Formula & Symmetry & Functional & Density of states within about 0.2 eV of the Fermi level [states/eV per atom] \\
\hline
Pt$_2$GaSb & Pmn2$_1$ & DFT-PBEsol & 0.257 \\